DFT results

compound & space group & system & theory & result \\
\hline
K$_2$CdSnBr$_6$ & R3, no. 146 & - & r2SCAN+D3(BJ) & electron effective mass 0.40 m₀ \\
USSe & Pnma & - & GGA-PBEsol & maximum distance from Se to its first-shell neighbors 3.570 Å \\
TaMoIr6 & P-6m2 & - & MACE-MPA-0 (machine-learned potential) & elastic tensor component C$_{44}$ 163.1 GPa; ν (Hill average) 0.285; polycrystalline longitudinal elastic wave velocity v$_l$ 5.564 km s⁻¹; transverse acoustic velocity v$_T$ in polycrystalline form 3.053 km s⁻¹; elastic-constant Debye temperature T$_D$ 412.7 K \\
nickel digermanide & C2/m, no. 12 & -1.5% uniaxial strain along [100] & PET-OMat-S (machine-learned potential) & V/N 15.4 Å^3/atom \\
MgCdHg$_2$S$_4$ & Pmm2, no. 25 & on the lattice of MgCdHg2Se4 & r²SCAN & average nearest-neighbour interatomic distance 2.617 Å; mean S-site bond distance (CN = 4) 2.648 Å \\
Ca$_2$MnO$_3$ & Immm, no. 71 & +3.6% uniaxial strain along [010] & PET-OMat-S (machine-learned potential) & V/N 13.4 Å^3/atom \\
GeSi$_{13}$ & Cm, no. 8 & - & r²SCAN & shortest Ge–X distance (X in the first shell) 2.386 Å; maximum distance from Ge to its first-shell neighbors 2.397 Å \\
RbNaRhF6 & P312 & - & r²SCAN & elastic tensor component C$_{44}$ 15.61 GPa; maximum local spin moment 0.656 μ_B; ν (Hill average) 0.368; polycrystalline longitudinal elastic wave velocity v$_l$ 3.216 km s⁻¹; transverse acoustic velocity v$_T$ in polycrystalline form 1.470 km s⁻¹; elastic-constant Debye temperature T$_D$ 187.6 K \\